First-principles data

Compound, Space group, Method, Remark, Result
Cu2Mg5V2O12, C2/m, hybrid DFT (HSE06), -, maximum atomic magnetic moment μ_max 0.69 μB; J_s 0.00 T; energy gain of the FM state over the most stable alternative spin configuration -113 meV per magnetic atom
orthorhombic Ni₃IrO₅, Pmn2₁, r2SCAN+U, -, maximum atomic magnetic moment μ_max 1.65 μB; J_s 0.00 T; magnitude of the spin polarization at the Fermi level 0.00 %; energy gain of the FM state over the most stable alternative spin configuration -97 meV per magnetic atom
orthorhombic Mn₂Ni, Immm, DFT (r2SCAN), -, maximum atomic magnetic moment μ_max 3.72 μB; J_s 0.00 T; magnitude of the spin polarization at the Fermi level 0.00 %; energy gain of the FM state over the most stable alternative spin configuration -138 meV per magnetic atom
monoclinic In₂Ta₂O₅, C2/m, DFT (r2SCAN), the magnetic order is undecided, maximum atomic magnetic moment μ_max 0.11 μB; J_s 0.04 T; magnitude of the spin polarization at the Fermi level 68 %